Q: What does r2SCAN meta-GGA give for Na2OS2Ti [P2_1/c] (300 K)?
A: The cubic forces at classical thermal displacements percent of harmonic is 18, the four phonon percent of heat carrying phonons scattering is 18 and the tunnelling percent of conductivity is 13.

Q: What does r2SCAN meta-GGA give for CuAl2O4 [Cm] (at 300 K)?
A: The cubic forces at classical thermal displacements percent of harmonic is 14 and the four phonon percent of heat carrying phonons scattering is 7.

Task: estimate the r2SCAN+rVV10 result for GaAlSb2 [R3m] (at 600 K).
Answer: cubic forces at classical thermal displacements percent of harmonic 24, four phonon percent of heat carrying phonons scattering 30 and tunnelling percent of conductivity 0.00

Q: What does r2SCAN meta-GGA give for ScVCo2Sb2 [Pmn21] (at 300 K)?
A: The cubic forces at classical thermal displacements percent of harmonic is 13, the four phonon percent of heat carrying phonons scattering is 3 and the tunnelling percent of conductivity is 1.

Task: estimate the r2SCAN+U result for Al2GeNiO6 [R3] (600 K).
Answer: cubic forces at classical thermal displacements percent of harmonic 16, four phonon percent of heat carrying phonons scattering 5 and tunnelling percent of conductivity 8

Task: estimate the r2SCAN meta-GGA result for BaLa2O5Zn [I4/mcm] (300 K).
Answer: cubic forces at classical thermal displacements percent of harmonic 16, four phonon percent of heat carrying phonons scattering 10 and tunnelling percent of conductivity 19

Q: What does r2SCAN meta-GGA give for As3Be2PSi2 [C2] (600 K)?
A: The cubic forces at classical thermal displacements percent of harmonic is 21, the four phonon percent of heat carrying phonons scattering is 15 and the tunnelling percent of conductivity is 0.00.

Q: What does r2SCAN meta-GGA give for BaBiAsO6 [P312] (at 600 K)?
A: The cubic forces at classical thermal displacements percent of harmonic is 19, the four phonon percent of heat carrying phonons scattering is 11 and the tunnelling percent of conductivity is 11.

Task: estimate the r2SCAN+U result for spinel manganese(IV) oxide (600 K).
Answer: cubic forces at classical thermal displacements percent of harmonic 17, four phonon percent of heat carrying phonons scattering 5 and tunnelling percent of conductivity 3

Task: estimate the r2SCAN meta-GGA result for As4Cd2Ge [Pnma] (300 K).
Answer: cubic forces at classical thermal displacements percent of harmonic 18, four phonon percent of heat carrying phonons scattering 12 and tunnelling percent of conductivity 4

Task: estimate the r2SCAN meta-GGA result for ClNd3O8Si2 [C2/c] (600 K).
Answer: cubic forces at classical thermal displacements percent of harmonic 20, four phonon percent of heat carrying phonons scattering 21 and tunnelling percent of conductivity 47

Q: What does r2SCAN+U give for MnO6Sn2Zn [R3] (600 K)?
A: The cubic forces at classical thermal displacements percent of harmonic is 21, the four phonon percent of heat carrying phonons scattering is 18 and the tunnelling percent of conductivity is 17.

Q: What does r2SCAN+rVV10 give for B2K2Se7 [C2/c] (600 K)?
A: The cubic forces at classical thermal displacements percent of harmonic is 25, the four phonon percent of heat carrying phonons scattering is 18 and the tunnelling percent of conductivity is 36.

Task: estimate the r2SCAN+rVV10 result for AsCd2P3Sn2 [C2] (300 K).
Answer: cubic forces at classical thermal displacements percent of harmonic 18, four phonon percent of heat carrying phonons scattering 18 and tunnelling percent of conductivity 0.00

Task: estimate the r2SCAN meta-GGA result for MnS6ScY2 [P2_1/c] (600 K).
Answer: cubic forces at classical thermal displacements percent of harmonic 25, four phonon percent of heat carrying phonons scattering 20 and tunnelling percent of conductivity 35

Q: What does r2SCAN+rVV10 give for WTeSe [P-3m1] (at 600 K)?
A: The cubic forces at classical thermal displacements percent of harmonic is 19, the four phonon percent of heat carrying phonons scattering is 5 and the tunnelling percent of conductivity is 1.